Within PBEsol on r2SCAN geometries, Al_Si at the ESF on the (111) plane in carborundum (SiC) [F$\bar{4}$3m] (in the q = -1 charge state) (remark: not checked against measurements) is found to have a segregation energy (on the site nearest the fault plane, negative if bound, from the side of the polar fault on which the guest's energy is lower) of 0.056 eV and a segregation energy (on the lowest site near the fault, negative if bound, from the side of the polar fault on which the guest's energy is lower) of -0.019 eV.
Sn_Ta at the (112) CTB in elemental tantalum (Ta) [Im$\bar{3}$m] (translated along the interface relative to the ideal geometry) was studied in DFT (r2SCAN) (remark: not checked against measurements), where its segregation energy (on the site nearest the fault plane, negative if bound) equals -0.046 eV.
Si_As at the (111) intrinsic stacking fault in gallium monoarsenide (GaAs) [F$\bar{4}$3m] (in the q = -1 charge state) was studied in HSE06 on r2SCAN geometries (VASP) (remark: not checked against measurements; uncertain by about 0.005 eV from the potential step across the fault), where its segregation energy (on the site nearest the fault plane, negative if bound, from the side of the polar fault on which the guest's energy is lower) equals 0.020 eV and its segregation energy (on the lowest site near the fault, negative if bound, from the side of the polar fault on which the guest's energy is lower) equals 0.004 eV.
Within PBEsol on r2SCAN geometries, Cu_Cd at the (0001) I2 stacking fault in cadmium monosulfide (CdS) [P6$_3$mc] (in the q = -1 charge state) (remark: not checked against measurements) is found to have a segregation energy (on the site nearest the fault plane, negative if bound, from the side of the polar fault on which the guest's energy is lower) of 0.017 eV and a segregation energy (on the lowest site near the fault, negative if bound, from the side of the polar fault on which the guest's energy is lower) of 0.002 eV.
one Ni atom filling a single Si vacancy 3.0 Å beneath the Co/Si-terminated (100) facet of CoSi was studied in rev-vdW-DF2 (remark: this method missed its lab check on pure metals), where its segregation energy (from the like site 4.4 Å deep, negative if this site is favored) equals 0.00 eV.
Substitutional Sn on the Si site at the I3 (T2) (0001) stacking fault in elemental silicon (Si) [P6$_3$/mmc] (in the q = 0 charge state) was studied in PBEsol on rescaled r2SCAN geometries (VASP) (remark: not checked against measurements), where its segregation energy (on the site nearest the fault plane, negative if bound) equals 0.009 eV.
Fe on Cd's site at the coherent twin boundary on (111) in CdTe [F-43m] (a rotation twin, charge +1) was studied in HSE06 on r2SCAN geometries (remark: not checked against measurements), where its segregation energy (on the site nearest the fault plane, negative if bound, from the side of the polar fault on which the guest's energy is lower) equals 0.005 eV.
A vacancy on the N site at the (0001) I$_1$ SF in aluminium nitride (AlN) [P6$_3$mc] (in the q = +1 charge state) was studied in PBEsol on r2SCAN geometries (remark: not checked against measurements), where its segregation energy (on the site nearest the fault plane, negative if bound, from the side of the polar fault on which the guest's energy is lower) equals 0.167 eV and its segregation energy (on the lowest site near the fault, negative if bound, from the side of the polar fault on which the guest's energy is lower) equals 0.007 eV.
Ga_Ir at the (111) CTB in iridium (Ir) [Fm$\bar{3}$m] was studied in RPBE on r2SCAN geometries (remark: not checked against measurements), where its segregation energy (on the site nearest the fault plane, negative if bound) equals -0.128 eV.
Sn_C at the (111) intrinsic stacking fault in carbon (C) [Fd$\bar{3}$m] (in the q = 0 charge state) was studied in PBEsol on rescaled r2SCAN geometries (VASP) (remark: not checked against measurements), where its segregation energy (on the site nearest the fault plane, negative if bound) equals -0.823 eV.
Within PBEsol on r2SCAN geometries, Al vacancy at the (112) antiphase boundary in ruthenium monoaluminide (RuAl) [Pm$\bar{3}$m] (1/2[11$\bar{1}$] shift, after a sideways translation away from the ideal geometry) (remark: not checked against measurements) is found to have a segregation energy (on the site nearest the fault plane, negative if bound) of -2.008 eV.
Within PBEsol on rescaled r2SCAN geometries (VASP), As_Au at the (111) CTB in gold (Au) [Fm$\bar{3}$m] (remark: not checked against measurements) is found to have a segregation energy (on the site nearest the fault plane, negative if bound) of -0.050 eV.